{"formula": "P", "case": "Te substituting for P in a sheet, 1 in 48", "xc": "PBEsol+D3(BJ)", "remark": "doubtful: it includes the strain energy of another functional's geometry", "substitution energy E_sub [eV]": 1.45}
{"formula": "Ti₁₀Si₇", "sg": "P3̄1m, trigonal", "case": "As substitutional on Si (12-fold site), 1 in every 14 substituted", "xc": "r2SCAN meta-GGA", "D(E) averaged from about 0.4 eV below to about 0.4 eV above EF [states/eV per atom]": 0.645}
{"formula": "Pt₂Pd₃Cu", "sg": "P4/mmm, tetragonal", "case": "(101) face, 10.7 Å thin film", "xc": "r2SCAN+SOC", "remark": "doubtful: it includes the strain energy of another functional's geometry", "surface energy [J/m^2]": 1.84}
{"formula": "GeSbTe3", "sg": "R-3", "case": "sheet, 1 layer", "xc": "r2SCAN+D3(BJ)", "cleavage energy [J/m^2]": 0.30}
{"formula": "Hf₂ZrTiS₈", "sg": "Pm, monoclinic", "case": "freestanding sheet, 1-layer slab", "xc": "r2SCAN+D3(BJ)", "electron affinity [eV]": 5.60}
{"formula": "Ba₄MgIn", "sg": "P4/mmm, tetragonal", "case": "neutral vacancy on the Ba sublattice (4-fold site), supercell of 24 atoms", "xc": "r2SCAN meta-GGA", "average nearest-neighbor outward relaxation at the defect site [Å]": -0.372, "largest displacement of a host atom [Å]": 0.385}
{"formula": "Zn₃S₂Te", "sg": "Imm2, orthorhombic", "case": "(100) face, 9.9 Å thin film", "xc": "HSEsol", "calculated E_gap [eV]": 3.03}
{"formula": "Ba₃LaO₄", "sg": "I4/mmm, tetragonal", "xc": "r2SCAN+D4", "V/N [Å^3/atom]": 19.9}